Calculated properties

Formula  Symmetry  Method  Remark  Bulk modulus [GPa]
tetragonal Cl4CsH2K  I422  LDA  -  20
hexagonal Al3Ca3CuGe2  P-62m  PBEsol  -  65
rhombohedral Al2As8Ga3In3  R3m  PET-OMAD-S (machine-learned potential)  -  59
orthorhombic Cd2GaNaSe4  Pmn21  MACE-MPA-0+D3(BJ) (machine-learned potential)  -  40
monoclinic O4PSc  P21/c  PBEsol  -  215
tetragonal Bi2SnZn  I-42d  LDA  -  44
orthorhombic Cl4K3Na  Cmmm  optB88-vdW  -  23
MoNbNi  Ima2  PBEsol  -  240
Cs2MgC2O6  R-3m  PBEsol  doubtful: it relaxed to a cell whose proportions differ from the given one's by over 8%  26
Y3Zn2Ga  P4/mmm  SevenNet-0 (machine-learned potential)  -  63
Ti4Ga3Hg  I4/mmm  MACE-MPA-0 (machine-learned potential)  -  126
Cs2Na3LiAs2  Pm  CAM-B3LYP  -  16
orthorhombic C2N4SrZn  Cmcm  SevenNet-0 (machine-learned potential)  -  60
cubic MoNiTi2  Fm-3m  r2SCAN  -  178
tetragonal Li2MnSe4Sn  I-4  SevenNet-l3i5 (machine-learned potential)  -  31
BaNbBiO6  P312  PBEsol  -  79
perovskite-type O3RbTa  -  PBEsol  -  202
orthorhombic YZn2  Imma  r2SCAN  -  73
orthorhombic LiNOTi  Pmmn  SevenNet-l3i5 (machine-learned potential)  -  135
trigonal Cu3NaSSe  P3m1  HSE06  -  18
TaNb2Bi3  I41md  PBEsol  -  123
tetragonal AgCuGe2Sr  I-4m2  PET-OMAD-S (machine-learned potential)  -  71
rhombohedral S7SeSn4  R3m  PET-OMat-S (machine-learned potential)  -  37
trigonal C6HfSi3Ta2  P3m1  MACE-MPA-0 (machine-learned potential)  -  171
cubic GaO4V  Fd-3m  PBEsol  -  187
cubic AgMg4Pt3Sb4  P-43m  PBEsol  -  90
CuHf3N4  Pm-3m  BEEF-vdW  -  248
Ti3CrN4  Pm-3m  MACE-MPA-0 (machine-learned potential)  -  226
trigonal Cd4S3Se3Zn2  P3m1  Stillinger-Weber (force field)  -  65
monoclinic Ag2In2SeTe3  C2  PBEsol  -  46
tetragonal CN2NbZr2  I4mm  PET-OMAD-S (machine-learned potential)  -  247
trigonal Ba3O9Sn2Ti  P-3m1  HSE06  -  168